Calculated properties

Crystal, Space group, Theory, Result
lithium copper uranium sulfide LiCuUS₄, Imm2, r²SCAN, separation of the two highest valence bands in the VBM spin channel 0.17 eV
thallium strontium uranium telluride Tl₃Sr₂UTe₆, C2/m, r2SCAN+rVV10, separation of the two highest valence bands in the VBM spin channel 0.23 eV
cesium cadmium manganese fluoride Cs₃Cd₂MnF₉, P3̄m1, r2SCAN+U, separation of the two highest valence bands in the VBM spin channel 0.08 eV
KCoZrS3, P21/m, r²SCAN, separation of the two highest valence bands in the VBM spin channel 0.41 eV
cesium thallium iron chloride Cs₃TlFe₂Cl₈, C2, r2SCAN+U+rVV10, separation of the two highest valence bands in the VBM spin channel 0.73 eV
K2Sc2PaSe6, C2/m, r2SCAN+rVV10, separation of the two highest valence bands in the VBM spin channel 1.71 eV; energy separation between the spin-up and spin-down valence-band maxima 1.61 eV
MFM-300(V(III)) (C₁₆H₈O₁₀V₂), -, r2SCAN+rVV10, separation of the two highest valence bands in the VBM spin channel 0.00 eV
zinc nickel platinum oxide ZnNiPtO₄, Imma, r2SCAN+U, separation of the two highest valence bands in the VBM spin channel 0.23 eV
C₄H₁₆ClN₈NpO₆, C2/c, r2SCAN+rVV10, separation of the two highest valence bands in the VBM spin channel 0.00 eV; energy separation between the spin-up and spin-down valence-band maxima 1.60 eV
silver copper fluoride Ag₃CuF₆, P2₁/c, r²SCAN, separation of the two highest valence bands in the VBM spin channel 0.00 eV
actinium platinum oxide Ac₃PtO₆, P2/m, r²SCAN, separation of the two highest valence bands in the VBM spin channel 0.00 eV
CrSb₃P₆O₂₄, R3, r2SCAN+U, separation of the two highest valence bands in the VBM spin channel 0.06 eV; energy separation between the spin-up and spin-down valence-band maxima 1.04 eV
CsTiW2O8, C2/m, r2SCAN+U, separation of the two highest valence bands in the VBM spin channel 2.84 eV
potassium zinc neptunium oxide K₂ZnNp₃O₁₂, C2/m, r²SCAN, separation of the two highest valence bands in the VBM spin channel 0.55 eV; energy separation between the spin-up and spin-down valence-band maxima 0.46 eV
barium strontium iron oxide BaSrFe₄O₈, Cmc2₁, r2SCAN+U, separation of the two highest valence bands in the VBM spin channel 0.00 eV
cerium gallium telluride CeGaTe₂, P2₁/m, r2SCAN+rVV10, separation of the two highest valence bands in the VBM spin channel 0.00 eV